DFT results

crystal  symmetry  functional  remark  ΔH_mix relative to FrRbAg2Te2 (P-3m1) and FrRbAg2Se2 (P-3m1) [meV/atom]
FrRbAg2TeSe  C2/m  r²SCAN+D4+SOC  doubtful: it includes the strain energy of another functional's geometry  5.956